Relaxed structures from a DFT study of interstitial C near the interface of amorphous Al2O3 on amorphous InGaZn4O7

They can include metastable forms and reference structures, such as a clean host or a free molecule. Learned potentials proposed many of the starting structures, and made any amorphous part.

A periodic cell (Al52CGa11In11O155Zn44), relaxed in r2SCAN:
274
Lattice="11 0 0 0 11 0 0 0 25.5228" pbc="T T T"
O 2.171 0.351 0
Al 3.61 1.386 0.044
Zn 3.504 4.398 0.072
Zn 0.529 1.317 0.249
O 5.436 3.943 0.217
O 8.56 7.77 0.207
Ga 6.669 0.525 0.434
Al 10.724 4.629 0.424
Zn 2.258 7.043 0.421
Zn 5.099 8.659 0.417
Zn 10.517 7.918 0.455
O 6.98 9.745 0.591
In 7.558 5.849 0.699
O 3.211 8.879 0.803
Zn 8.593 2.33 1.324
O 2.976 5.63 1.454
O 6.013 7.223 1.476
O 3.914 1.919 1.698
O 10.397 1.583 1.853
O 7.761 4.01 2.047
O 6.854 1.393 2.059
O 0.87 7.64 2.11
In 7.748 8.485 2.14
O 10.866 4.515 2.205
In 5.691 3.214 2.276
Zn 4.459 6.526 2.401
Zn 1.367 5.75 2.627
O 8.705 6.638 2.618
Zn 2.355 8.933 2.657
Zn 10.712 10.927 2.826
O 9.535 9.395 2.973
O 1.662 10.71 3.039
Ga 3.039 0.977 3.051
Zn 0.324 2.787 3.187
O 4.862 4.889 3.345
Zn 10.464 7.697 3.54
In 8.947 4.825 3.646
O 3.786 7.926 3.628
O 6.945 9.609 3.67
O 4.405 0.001 3.793
Zn 6.328 0.632 3.801
O 2.155 2.451 3.823
O 5.501 2.512 4.378
Zn 5.254 8.975 4.441
O 1.956 5.481 4.479
Ga 8.65 10.037 4.623
O 10.197 3.372 4.731
In 3.424 3.857 4.687
O 10.291 0.18 4.816
Zn 5.74 5.767 4.848
O 0.925 8.385 4.849
O 9.958 6.311 5.069
Zn 2.609 7.316 5.092
O 7.669 0.468 5.347
O 7.565 5.022 5.275
Zn 1.018 10.329 5.257
O 6.365 7.401 5.573
Zn 4.326 0.572 5.663
In 0.379 4.831 5.771
O 8.929 8.656 5.812
Zn 9.449 1.602 5.912
Ga 8.14 6.872 5.916
O 4.661 4.663 6.107
O 2.475 0.272 6.163
In 6.47 3.247 6.173
O 5.044 9.78 6.205
In 10.764 7.955 6.61
O 1.856 3.594 6.664
O 3.289 7.731 6.839
Zn 6.646 10.814 6.895
O 5.414 1.477 7.033
Zn 1.548 1.665 7.012
O 8.222 2.484 7.143
Zn 5.387 8.169 7.245
O 0.599 6.177 7.444
O 0.81 9.53 7.42
Zn 2.892 9.624 7.366
O 10.739 1.501 7.591
O 8.755 6.895 7.738
Zn 4.703 5.124 7.986
O 6.271 4.045 8.21
Zn 2.375 6.802 8.226
O 6.766 9.612 8.403
Zn 9.732 2.88 8.537
Ga 2 3.842 8.525
O 5.615 6.765 8.534
Zn 4.258 1.193 8.563
Zn 0.081 10.85 8.62
Zn 7.017 2.352 8.777
Zn 7.322 5.63 8.843
O 2.591 2.128 8.898
Zn 10.263 5.732 8.944
O 3.876 10.309 8.915
O 3.14 5.128 9.137
In 8.356 8.514 9.153
O 8.814 4.477 9.338
O 0.42 4.013 9.414
O 9.545 10.142 9.667
O 5.714 1.394 9.92
O 2.375 7.729 9.855
O 8.585 2.044 10.059
Zn 5.707 10.229 10.054
O 10.444 7.154 10.248
O 1.181 10.97 10.247
O 7.542 7.077 10.42
Zn 5.537 7.28 10.391
In 2.859 9.611 10.67
Ga 8.583 0.37 10.797
In 2.158 1.699 10.975
Ga 1.088 7.266 11.05
Ga 8.441 3.68 11.092
Zn 3.479 5.112 11.208
O 4.777 8.844 11.236
O 6.618 3.901 11.328
O 7.208 10.332 11.307
Ga 5.43 2.47 11.372
Zn 0.424 4.398 11.371
Zn 10.801 9.979 11.395
O 3.73 3.191 11.544
Zn 8.992 6.943 11.728
O 3.504 0.316 11.791
O 9.622 4.936 11.832
O 4.948 6.137 11.934
O 1.712 5.77 12.037
O 1.206 8.812 12.04
O 9.786 0.415 12.174
O 0.732 2.658 12.155
O 9.413 8.642 12.637
Zn 6.48 5.299 12.748
O 8.461 2.637 12.864
Zn 4.734 7.842 12.963
Zn 7.75 9.572 12.997
O 5.646 1.608 13.108
Ga 10.186 1.975 13.119
Al 4.127 0.521 13.397
O 8.008 6.223 13.588
Zn 0.019 8.574 13.683
Zn 9.669 5.272 13.783
O 3.015 7.52 13.866
Zn 4.296 3.263 13.979
Al 2.009 6.062 13.999
Ga 7.116 2.41 14.091
Zn 1.571 2.673 14.135
O 6.348 8.316 14.069
O 2.712 4.418 14.205
O 0.23 6.656 14.223
O 3.192 1.646 14.269
O 6.188 4.059 14.303
O 4.226 9.966 14.304
O 0.196 1.24 14.415
O 10.524 3.721 14.386
O 7.214 10.623 14.583
O 1.241 9.616 14.826
Al 7.568 7.301 14.944
Al 2.859 8.909 14.928
Al 5.788 9.742 15.217
Al 0.365 10.985 15.548
O 7.809 1.871 15.74
O 9.032 7.814 15.818
Al 8.127 0.159 15.962
Al 5.9 4.771 16.013
O 4.345 5.677 15.985
O 1.844 5.999 15.988
Al 0.207 6.693 16.047
O 9.714 10.404 15.952
O 4.556 3.231 16.084
Al 10.758 3.759 16.102
Al 2.978 4.411 16.113
O 1.492 3.245 16.245
O 6.788 6.372 16.191
O 5.302 0.137 16.51
O 10.127 5.407 16.597
O 3.176 8.398 16.579
O 6.332 8.879 16.672
Al 4.802 1.764 17.023
O 7.411 4.157 16.951
O 0.33 8.177 17.048
Al 9.723 8.938 16.955
O 0.904 0.52 17.055
O 9.843 2.864 17.243
Al 3.488 6.49 17.362
Al 1.611 1.986 17.513
Al 7.942 2.514 17.491
Al 8.575 5.344 17.549
O 7.71 10.977 17.705
Al 6.42 7.434 17.761
Al 1.912 8.634 17.821
O 3.281 1.531 17.924
O 3.093 4.697 17.915
Al 6.05 10.217 17.935
O 6.119 2.347 18.092
O 4.991 6.582 18.413
O 7.804 6.603 18.526
O 2.39 7.161 18.608
O 9.483 9.4 18.655
O 2.214 10.014 18.831
O 1.093 2.932 18.912
O 8.769 1.849 19.061
Al 10.172 3.036 19.1
O 9.162 4.554 19.116
O 5.987 8.808 19.068
Al 8.927 0.089 19.232
Al 3.315 0.335 19.235
O 5.064 0.085 19.3
Al 2.478 4.176 19.444
Al 5.712 3.182 19.586
O 6.437 4.768 19.973
O 3.963 3.065 20.131
O 1.124 5.266 20.091
Al 5.163 5.96 20.057
O 0.71 8.38 20.133
Al 9.98 8.494 20.075
Al 8.16 5.612 20.161
O 10.674 0.213 20.258
Al 1.997 6.955 20.326
Al 1.179 10.115 20.415
O 9.285 6.994 20.481
Al 5.013 8.606 20.541
O 3.556 5.565 20.636
O 7.803 10.643 20.567
Al 6.12 0.157 20.802
O 2.417 0.427 20.766
O 10.538 2.977 20.931
O 3.276 8.338 20.947
C 6.467 2.06 20.951
O 5.837 7.148 21.189
Al 0.544 4.319 21.425
Al 10.746 1.38 21.675
O 7.348 2.497 21.721
O 9.579 9.149 21.694
O 5.279 9.899 21.681
Al 3.843 2.816 21.921
O 2.214 3.714 22.046
O 8.408 5.519 22.072
O 1.829 6.649 22.143
Al 9.031 7.284 22.218
Al 8.433 10.437 22.285
O 1 10.027 22.359
Al 3.305 5.431 22.529
Al 2.378 0.325 22.56
O 9.302 1.04 22.586
O 3.996 1.217 22.639
Al 2.949 8.136 22.734
O 4.709 4.131 22.813
O 1.08 1.615 22.937
O 10.843 4.717 23.017
O 7.627 7.949 23.007
O 6.867 0.226 23.058
O 4.195 6.901 23.148
Al 5.961 7.261 23.097
O 10.445 7.442 23.311
Al 7.86 1.732 23.42
Al 8.964 4.614 23.448
Al 10.642 9.278 23.389
Al 5.12 10.559 23.392
O 3.28 9.906 23.492
Al 0.858 6.361 23.694
Al 1.567 3.289 23.816
O 7.577 3.492 23.774
O 9.006 9.882 23.938
Al 5.999 4.278 24.073
O 2.282 5.098 24.069
O 5.75 8.87 24.125
O 1.962 7.896 24.229
O 6.474 5.95 24.265
Al 7.699 8.892 24.578
O 3.019 2.748 24.695
Al 2.135 9.605 25.025
O 5.036 0.464 25.052
O 0.32 9.541 25.104
O 8.063 1.434 25.196
O 0.407 3.179 25.201
O 9.151 4.882 25.202
O 0.417 6.172 25.47

A periodic cell (Al52CGa11In11O155Zn44, charge +1, net moment 1 μB), relaxed in r2SCAN:
274
Lattice="11 0 0 0 11 0 0 0 25.5228" pbc="T T T"
Al 3.608 1.38 0.039
Zn 3.51 4.391 0.072
O 5.456 3.917 0.193
O 8.544 7.745 0.184
Zn 0.521 1.304 0.266
Al 10.667 4.598 0.394
Zn 2.209 7.028 0.428
Zn 5.075 8.64 0.399
Ga 6.643 0.507 0.471
Zn 10.492 7.915 0.479
O 6.975 9.731 0.581
In 7.539 5.817 0.695
O 3.191 8.87 0.792
Zn 8.585 2.299 1.376
O 2.955 5.615 1.441
O 5.984 7.204 1.438
O 3.917 1.905 1.689
O 10.381 1.559 1.853
O 6.848 1.373 2.077
O 7.746 3.981 2.054
O 0.857 7.621 2.098
In 7.727 8.458 2.135
O 10.831 4.491 2.177
In 5.682 3.204 2.289
Zn 4.437 6.519 2.398
Zn 1.338 5.714 2.617
O 8.657 6.597 2.572
Zn 2.35 8.926 2.664
Zn 10.716 10.898 2.837
O 9.524 9.367 2.956
O 1.659 10.707 2.983
Ga 3.029 0.97 3.051
Zn 0.31 2.775 3.187
O 4.846 4.882 3.338
In 8.933 4.816 3.648
Zn 10.473 7.7 3.561
O 3.775 7.917 3.626
O 6.931 9.595 3.655
Zn 6.308 0.626 3.828
O 2.147 2.45 3.807
O 4.391 10.998 3.802
O 5.499 2.511 4.378
O 1.941 5.472 4.468
Zn 5.248 8.959 4.45
Ga 8.631 10.022 4.609
O 10.188 3.361 4.726
In 3.408 3.85 4.696
O 10.275 0.163 4.81
Zn 5.728 5.755 4.846
O 0.915 8.38 4.859
O 9.954 6.298 5.04
Zn 2.597 7.309 5.094
O 7.659 0.45 5.347
O 7.556 5.02 5.28
Zn 0.971 10.311 5.331
O 6.347 7.392 5.569
Zn 4.306 0.55 5.678
In 0.37 4.819 5.768
O 8.922 8.634 5.782
Zn 9.437 1.585 5.917
Ga 8.122 6.865 5.915
O 4.652 4.655 6.109
O 2.458 0.258 6.176
In 6.46 3.238 6.182
O 5.046 9.771 6.209
In 10.74 7.932 6.625
O 1.853 3.588 6.663
O 3.277 7.729 6.84
Zn 6.641 10.81 6.907
O 5.402 1.469 7.03
Zn 1.549 1.661 7.032
O 8.214 2.471 7.145
Zn 5.379 8.164 7.253
O 0.595 6.16 7.442
O 0.78 9.526 7.415
Zn 2.88 9.614 7.387
O 10.733 1.491 7.591
O 8.767 6.904 7.73
Zn 4.703 5.122 7.989
O 6.269 4.04 8.214
Zn 2.37 6.796 8.231
O 6.77 9.611 8.416
Zn 9.73 2.871 8.54
Ga 2 3.842 8.527
O 5.619 6.762 8.539
Zn 4.258 1.189 8.57
Zn 0.074 10.847 8.636
Zn 7.021 2.351 8.787
O 2.594 2.13 8.906
Zn 7.32 5.624 8.856
O 3.874 10.305 8.925
Zn 10.268 5.722 8.957
O 3.14 5.129 9.141
In 8.361 8.513 9.166
O 8.816 4.473 9.337
O 0.422 4.007 9.423
O 9.547 10.14 9.691
O 5.713 1.393 9.927
O 2.371 7.737 9.853
O 8.59 2.041 10.066
Zn 5.716 10.23 10.068
O 10.445 7.155 10.249
O 1.186 10.97 10.254
O 7.546 7.071 10.427
Zn 5.539 7.284 10.395
In 2.865 9.612 10.686
Ga 8.588 0.373 10.818
In 2.162 1.7 10.984
Ga 8.45 3.679 11.098
Ga 1.089 7.268 11.051
Zn 3.485 5.117 11.21
O 6.626 3.906 11.331
O 4.784 8.846 11.251
O 7.211 10.338 11.329
Ga 5.437 2.474 11.375
Zn 0.435 4.396 11.38
Zn 10.811 9.987 11.413
O 3.738 3.196 11.567
Zn 8.998 6.944 11.735
O 3.499 0.316 11.816
O 9.631 4.939 11.836
O 4.954 6.142 11.941
O 1.719 5.776 12.044
O 1.207 8.808 12.051
O 9.792 0.416 12.197
O 0.746 2.661 12.175
Zn 6.492 5.309 12.746
O 9.413 8.633 12.665
O 8.468 2.639 12.862
Zn 4.751 7.843 12.977
Zn 7.758 9.578 13.014
O 5.653 1.618 13.113
Ga 10.195 1.982 13.136
Al 4.14 0.526 13.415
O 8.019 6.219 13.604
Zn 0.029 8.564 13.695
Zn 9.684 5.271 13.788
O 3.028 7.524 13.879
Zn 4.298 3.277 13.963
Al 2.019 6.069 14.003
Ga 7.12 2.429 14.084
O 6.351 8.303 14.117
Zn 1.586 2.668 14.151
O 2.713 4.426 14.227
O 0.247 6.646 14.248
O 3.215 1.651 14.305
O 6.189 4.074 14.305
O 4.245 9.975 14.334
O 0.209 1.242 14.434
O 10.51 3.707 14.4
O 7.212 10.627 14.598
O 1.252 9.611 14.84
Al 2.874 8.914 14.936
Al 7.596 7.298 14.96
Al 5.804 9.736 15.252
Al 0.382 10.982 15.558
O 7.804 1.888 15.733
O 9.071 7.793 15.837
Al 8.146 0.181 15.951
Al 5.907 4.771 16.018
O 4.368 5.692 15.996
O 1.864 6.011 16.029
O 9.722 10.407 15.955
O 4.567 3.244 16.093
Al 10.742 3.74 16.117
Al 2.988 4.417 16.125
Al 0.21 6.687 16.073
O 6.852 6.364 16.241
O 1.49 3.249 16.263
O 5.301 0.135 16.565
O 10.115 5.393 16.605
O 3.2 8.406 16.589
O 6.419 8.92 16.715
Al 4.793 1.772 17.016
O 7.396 4.139 16.968
Al 9.742 8.944 16.956
O 0.921 0.502 17.076
O 0.346 8.185 17.073
O 9.846 2.811 17.259
Al 3.484 6.51 17.353
Al 1.613 1.983 17.524
Al 7.94 2.503 17.502
Al 8.518 5.389 17.515
O 7.743 0.074 17.714
Al 6.415 7.474 17.792
Al 1.938 8.656 17.831
O 3.29 1.544 17.944
O 3.13 4.693 17.934
Al 6.093 10.282 17.986
O 6.107 2.341 18.12
O 4.985 6.619 18.421
O 7.761 6.606 18.582
O 2.397 7.172 18.616
O 9.456 9.411 18.652
O 1.097 2.946 18.918
O 2.277 10.024 18.857
O 8.75 1.902 19.134
Al 10.173 3.069 19.104
O 9.156 4.573 19.081
O 5.951 8.866 19.083
Al 8.952 0.126 19.227
Al 3.348 0.373 19.277
O 5.119 0.209 19.416
Al 2.459 4.193 19.444
Al 5.626 3.18 19.554
O 6.375 4.714 19.98
Al 5.142 5.963 20.047
Al 9.988 8.486 20.048
O 1.109 5.283 20.084
Al 8.169 5.609 20.145
O 0.717 8.405 20.121
O 10.67 0.23 20.238
O 3.954 3.026 20.167
Al 1.989 6.967 20.324
Al 1.183 10.131 20.402
O 9.337 6.971 20.469
O 3.54 5.553 20.635
Al 4.998 8.628 20.554
O 7.789 10.74 20.556
O 2.393 0.456 20.779
Al 6.144 0.246 20.933
O 6.39 2.136 20.872
O 10.554 2.988 20.935
O 3.268 8.341 20.971
O 5.817 7.152 21.179
C 7.555 2.557 21.251
Al 0.532 4.346 21.425
Al 10.779 1.388 21.666
O 9.548 9.153 21.654
O 5.277 9.919 21.69
Al 3.798 2.807 21.952
O 2.192 3.727 22.049
O 8.362 5.537 22.032
O 1.812 6.646 22.145
Al 9.021 7.291 22.191
Al 8.447 10.447 22.232
O 0.959 10.054 22.356
Al 3.28 5.426 22.531
Al 2.358 0.315 22.57
O 9.352 1.018 22.611
O 4.016 1.188 22.612
Al 2.933 8.118 22.749
O 4.681 4.123 22.801
O 6.813 0.373 22.865
O 1.097 1.627 22.938
O 10.794 4.751 22.993
O 7.613 7.932 22.992
Al 5.955 7.237 23.077
O 4.184 6.889 23.163
O 10.422 7.468 23.294
Al 8.927 4.602 23.378
Al 10.611 9.295 23.391
Al 5.065 10.553 23.393
Al 7.933 1.69 23.46
O 7.503 3.42 23.51
O 3.252 9.894 23.491
Al 0.815 6.364 23.69
Al 1.568 3.284 23.827
O 8.933 9.904 23.904
Al 5.974 4.248 24.04
O 2.251 5.094 24.075
O 5.748 8.886 24.103
O 6.49 5.907 24.222
O 1.926 7.891 24.236
Al 7.678 8.861 24.57
O 3.041 2.744 24.668
O 5.039 0.461 25.033
Al 2.102 9.598 25.033
O 9.072 4.76 25.149
O 0.279 9.553 25.1
O 8.015 1.45 25.206
O 0.396 3.161 25.187
O 2.163 0.354 25.488
O 0.34 6.155 25.45

A periodic cell (Al52CGa11In11O155Zn44, charge +2), relaxed in r2SCAN:
274
Lattice="11 0 0 0 11 0 0 0 25.5228" pbc="T T T"
Zn 2.535 6.829 0.045
O 5.391 3.693 0.153
Zn 3.46 4.292 0.236
O 8.64 7.803 0.261
Zn 5.195 8.649 0.368
Ga 6.668 0.518 0.516
Al 10.766 4.723 0.461
Zn 10.58 7.923 0.625
O 7.028 9.737 0.567
Zn 0.635 0.483 0.698
In 7.573 5.867 0.729
O 3.304 8.758 0.721
O 3.01 5.674 1.447
Zn 8.655 2.291 1.514
O 6.038 7.244 1.502
O 3.957 1.887 1.669
O 10.455 1.513 1.876
O 6.882 1.351 2.132
O 7.75 3.97 2.102
O 0.051 4.466 2.145
O 0.791 7.679 2.205
In 7.758 8.482 2.18
In 5.7 3.184 2.316
Zn 4.476 6.564 2.441
Zn 2.355 8.909 2.543
Zn 1.414 5.848 2.621
O 8.673 6.578 2.596
O 1.632 10.763 2.56
Ga 3.029 0.965 2.99
O 9.501 9.406 3.05
Zn 10.73 10.92 3.087
Zn 0.361 2.792 3.182
O 4.845 4.883 3.332
O 3.716 7.944 3.622
In 8.876 4.824 3.724
Zn 10.45 7.727 3.681
O 6.883 9.598 3.675
O 2.164 2.402 3.818
O 4.32 10.971 3.808
Zn 6.255 0.616 3.864
O 5.471 2.5 4.382
O 1.95 5.486 4.475
Zn 5.2 8.954 4.466
O 10.18 3.371 4.685
In 3.394 3.84 4.699
Ga 8.552 10.009 4.673
O 10.252 0.15 4.946
Zn 5.692 5.751 4.872
O 0.86 8.389 4.977
O 9.92 6.281 5.086
Zn 2.556 7.347 5.117
O 7.512 5.023 5.338
O 7.617 0.456 5.379
O 6.308 7.397 5.575
Zn 0.838 10.25 5.63
Zn 4.233 0.532 5.683
In 0.37 4.821 5.758
O 8.888 8.614 5.806
Zn 9.397 1.595 5.973
Ga 8.07 6.864 5.966
O 4.627 4.643 6.118
O 2.405 0.22 6.227
In 6.413 3.224 6.213
O 5.005 9.771 6.218
O 1.837 3.577 6.65
In 10.665 7.878 6.742
O 3.266 7.726 6.859
Zn 6.581 10.823 6.939
O 5.34 1.465 7.013
Zn 1.543 1.663 7.071
O 8.184 2.488 7.166
Zn 5.372 8.17 7.273
Zn 2.898 9.593 7.433
O 0.585 6.112 7.47
O 0.732 9.472 7.529
O 10.715 1.484 7.611
O 8.762 6.925 7.761
Zn 4.671 5.121 7.999
O 6.225 4.029 8.236
Zn 2.347 6.796 8.243
O 6.727 9.587 8.411
Ga 1.968 3.854 8.519
O 5.604 6.751 8.539
Zn 4.243 1.21 8.588
Zn 9.732 2.868 8.572
Zn 0.045 10.865 8.689
Zn 7.025 2.374 8.825
O 2.57 2.14 8.897
Zn 7.28 5.609 8.9
Zn 10.242 5.701 8.993
O 3.856 10.326 8.951
O 3.108 5.13 9.142
In 8.317 8.529 9.224
O 8.781 4.464 9.34
O 0.393 3.985 9.425
O 9.518 10.149 9.708
O 5.711 1.39 9.924
O 2.357 7.745 9.858
O 8.586 2.039 10.085
Zn 5.676 10.231 10.073
O 10.427 7.164 10.239
O 1.163 10.981 10.285
O 7.512 7.054 10.443
Zn 5.5 7.281 10.392
In 2.838 9.616 10.708
Ga 8.559 0.374 10.836
In 2.154 1.708 10.98
Ga 1.068 7.275 11.05
Ga 8.435 3.68 11.114
Zn 3.46 5.11 11.207
O 4.757 8.841 11.247
O 6.608 3.906 11.319
O 7.199 10.292 11.297
Ga 5.418 2.476 11.369
Zn 0.423 4.394 11.385
Zn 10.783 9.997 11.438
O 3.72 3.193 11.546
Zn 8.983 6.935 11.734
O 3.501 0.329 11.799
O 9.62 4.949 11.82
O 4.928 6.13 11.928
O 1.7 5.774 12.029
O 1.187 8.813 12.052
O 9.747 0.412 12.227
O 0.73 2.659 12.158
O 9.398 8.626 12.645
Zn 6.463 5.304 12.735
O 8.458 2.659 12.861
Zn 4.729 7.828 12.962
Zn 7.74 9.554 12.997
O 5.654 1.612 13.094
Ga 10.185 1.992 13.13
Al 4.138 0.535 13.398
O 7.99 6.202 13.592
Zn 0.002 8.569 13.694
Zn 9.666 5.276 13.773
O 3.004 7.523 13.844
Zn 4.294 3.278 13.971
Al 2.005 6.066 13.978
Ga 7.105 2.428 14.073
Zn 1.59 2.674 14.13
O 6.317 8.278 14.099
O 2.719 4.43 14.211
O 0.227 6.647 14.209
O 3.219 1.659 14.296
O 6.166 4.067 14.299
O 4.227 9.974 14.287
O 0.219 1.252 14.409
O 10.523 3.716 14.355
O 7.197 10.6 14.566
O 1.236 9.618 14.825
Al 7.562 7.286 14.937
Al 2.858 8.921 14.885
Al 5.773 9.731 15.214
Al 0.37 10.995 15.536
O 7.795 1.874 15.709
O 9.025 7.813 15.786
Al 8.136 0.169 15.906
O 9.717 10.405 15.916
Al 5.88 4.735 16.021
O 4.378 5.706 15.988
O 1.851 6.016 15.982
Al 0.2 6.675 16.025
O 4.561 3.247 16.122
Al 10.741 3.752 16.071
Al 2.975 4.433 16.118
O 1.485 3.266 16.244
O 6.915 6.32 16.267
O 5.303 0.136 16.506
O 10.079 5.402 16.538
O 3.197 8.424 16.537
O 6.336 8.88 16.673
Al 9.713 8.939 16.907
Al 4.781 1.752 17.026
O 7.349 4.102 16.96
O 0.31 8.166 17.017
O 0.875 0.527 17.057
O 9.839 2.831 17.195
Al 3.495 6.524 17.343
Al 8.454 5.413 17.388
Al 1.581 1.999 17.504
Al 7.944 2.489 17.48
O 7.743 0.009 17.658
Al 1.901 8.649 17.727
Al 6.433 7.494 17.796
O 3.248 1.512 17.914
O 3.094 4.735 17.915
Al 6.081 10.248 17.922
O 6.111 2.272 18.15
O 4.992 6.66 18.416
O 7.848 6.67 18.56
O 2.386 7.215 18.565
O 9.403 9.306 18.623
O 2.117 9.984 18.806
O 1.054 2.948 18.906
Al 10.149 3.071 19.041
O 9.089 4.549 19.001
O 8.778 1.874 19.051
O 6.083 8.854 19.082
Al 8.955 0.099 19.159
Al 3.255 0.28 19.194
O 5.024 0.09 19.278
Al 2.439 4.202 19.434
Al 5.621 3.112 19.589
O 6.322 4.723 19.865
O 1.069 5.354 19.966
Al 8.033 5.531 20.004
Al 5.095 5.993 20.041
Al 9.824 8.223 19.956
O 3.857 3.117 20.106
O 10.66 0.22 20.178
O 0.573 8.313 20.151
Al 1.973 6.985 20.259
Al 1.089 10.06 20.372
Al 5.081 8.687 20.535
O 7.743 10.882 20.467
O 3.492 5.612 20.608
Al 6.094 0.393 20.73
O 9.211 6.683 20.739
O 2.406 0.345 20.753
O 10.489 3.064 20.931
O 3.323 8.393 20.883
O 5.91 2.126 21.059
O 5.849 7.165 21.19
Al 0.432 4.504 21.325
O 9.257 9.043 21.434
Al 10.826 1.423 21.546
O 5.38 10.034 21.626
Al 4.308 2.639 21.797
O 7.675 4.867 21.976
O 1.975 3.933 22.056
O 1.802 6.743 22.089
Al 8.409 10.451 22.073
Al 9.142 7.469 22.31
O 0.923 10.068 22.372
Al 2.38 0.313 22.536
O 9.439 0.905 22.496
Al 3.172 5.397 22.474
Al 2.962 8.145 22.64
O 3.974 1.196 22.746
O 10.616 5.238 22.743
O 1.13 1.63 22.824
C 7.37 4.043 22.835
O 4.531 4.113 22.796
O 6.94 0.355 22.971
O 8.407 3.167 23.136
O 4.158 6.893 23.115
Al 5.929 7.212 23.118
O 7.705 7.563 23.21
Al 5.156 10.603 23.342
O 10.505 7.732 23.356
O 3.344 9.855 23.396
Al 8.194 1.41 23.617
Al 0.809 6.509 23.625
Al 10.71 9.478 23.569
Al 1.628 3.205 23.684
Al 9.741 4.165 23.793
O 8.944 9.88 23.809
O 5.859 8.891 24.029
Al 5.745 4.329 24.073
O 2.27 5.231 24.112
O 1.928 7.986 24.162
O 6.225 5.952 24.455
Al 7.738 8.814 24.582
O 0.116 3.462 24.678
O 2.857 2.772 24.832
O 5.118 0.466 25.024
Al 2.302 9.562 24.972
O 0.381 9.696 25.25
O 8.083 1.503 25.32
O 9.101 4.777 25.302
O 2.338 0.294 25.355
O 0.371 6.256 25.416
Al 3.684 1.409 25.508
